Calculated properties

According to AM05, the (110) surface of Sr3CaS4 (P4/mmm) (11.8 Å film) has an IP of 4.12 eV.
According to DFT (LDA), a (010)-oriented surface of ZnCd3S2Se2 (Amm2, orthorhombic) (t_film = 10.5 Å) has an IP of 5.14 eV.
At the DFT (r2SCAN) level, Sn substituting for Zr (next to 3 S and 3 Se) in a sheet of Zr2TiS3Se3 (1 in 6) shows an IP of 6.12 eV.
According to DFT-PBEsol, a (100)-oriented surface of MnMg3O4 (I4/mmm, tetragonal) (t_film = 6.4 Å) (remark: not the ground state) has an IP of 2.11 eV.
According to HSEsol, a (001)-oriented surface of ZnMgO2 (I4_1/amd, tetragonal) (t_film = 8.5 Å) has an IP of 5.55 eV.
At the HSE12 level, a (001)-oriented surface of InAgBaP2 (C2/m, monoclinic) (t_film = 9.1 Å) shows an IP of 3.36 eV.
At the hybrid DFT (HSE06) level, a (100)-oriented surface of NiK3O2 (P4_2/mnm, tetragonal) (t_film = 12.0 Å) shows an IP of 2.44 eV.
At the DFT (r2SCAN) level, a (110)-oriented surface of CdKRbO2 (I4mm, tetragonal) (t_film = 8.5 Å) shows an IP of 4.13 eV.
At the HISS level, a (001)-oriented surface of TiCu2Li2S4 (I-42m, tetragonal) (t_film = 5.6 Å) shows an IP of 4.79 eV.
At the DFT (r2SCAN) level, the (100) surface of Cd4ZnSeTe4 (I-4m2) (4.5 Å film) shows an IP of 5.59 eV.
According to WC, a two-dimensional structure of Sn3S2Se4 has an IP of 6.09 eV.
At the HSE12 level, a (11-20)-oriented surface of SnHgS (P3m1, trigonal) (t_film = 3.9 Å) shows an IP of 5.56 eV.
According to DFT (r2SCAN), the (11-20) surface of KGdS2 (R-3m) (4.0 Å film) has an IP of 5.32 eV.
According to r2SCAN+D3(BJ), a sheet of SnGeSe4 (P21/m) (2 layers) has an IP of 6.06 eV.
According to DFT (LDA), a (110)-oriented surface of TlKCl2 (Fm-3m, cubic) (t_film = 5.3 Å) has an IP of 5.98 eV.
According to DFT-PBEsol, a (010)-oriented surface of HgCd4Se2Te3 (R3m, rhombohedral) (t_film = 6.7 Å) has an IP of 5.29 eV.
According to HISS, a (010)-oriented surface of TcP3 (Pnma, orthorhombic) (t_film = 4.6 Å) has an IP of 4.71 eV.
According to r2SCAN+rVV10, the (100) surface of AgCd2AlO4 (I-42m) (10.1 Å film) has an IP of 6.61 eV.
According to hybrid DFT (HSE06), the (100) surface of Cs2AsF5 (I4mm) (13.2 Å film) has an IP of 7.03 eV.
According to hybrid DFT (HSE06), a film with its surfaces parallel to the (110) planes of SnPb3Se4 (around 12 Å thick, {100} surface in the parent cubic setting) has an IP of 4.36 eV.
According to hybrid DFT (HSE06), a (010)-oriented surface of ZrRb2Cl4Br2 (C2/m, monoclinic) (t_film = 3.6 Å) has an IP of 7.62 eV.
According to hybrid DFT (HSE06), a (110)-oriented surface of AuRbC2 (P4/mmm, tetragonal) (t_film = 15.8 Å) has an IP of 5.34 eV.
At the LAK level, a two-dimensional structure of PbO (Pnma, orthorhombic) (number of layers: 4) shows an IP of 4.61 eV.
At the DFT (r2SCAN) level, a (11-20)-oriented surface of Cd4MgSe2Te3 (R3m, rhombohedral) (t_film = 8.9 Å) shows an IP of 5.81 eV.
At the SCAN level, a (110)-oriented surface of Sr2OTe (Cmcm, orthorhombic) (t_film = 12.2 Å) shows an IP of 4.51 eV.
At the SG4 level, a (100)-oriented surface of AlInSe2 (I4/mcm, tetragonal) (t_film = 4.1 Å) shows an IP of 5.18 eV.
According to HSE12, a (0001)-oriented surface of CdO (P6_3/mmc, hexagonal) (t_film = 4.7 Å) (remark: doubtful: this k-mesh is coarse for a metal) has an IP of 6.21 eV.
At the DFT (LDA) level, a (010)-oriented surface of MgSbSe2I (C2/m, monoclinic) (t_film = 6.1 Å) shows an IP of 5.22 eV.
At the r2SCAN-L level, a (110)-oriented surface of Na3BrI2 (I4/mmm, tetragonal) (t_film = 9.4 Å) shows an IP of 6.12 eV.
According to EV93, a two-dimensional structure of WSTe (remark: doubtful) has an IP of 5.40 eV.
According to DFT (r2SCAN), the (100) surface of MgHgS2 (Pna21) (3.5 Å film) has an IP of 6.05 eV.
At the hybrid DFT (HSE06) level, a (110)-oriented surface of β-PbO2 (t_film = 10.6 Å) shows an IP of 8.05 eV.